Formula & Symmetry & Case & Theory & Mean N 1s binding energy with a core hole [eV] & Range of the N 1s binding energies over the sites [eV] \\
\hline
Zn2GaAsN4 & Pmn21 & element: N & r²SCAN, with a core hole & 396.22 & 0.19 \\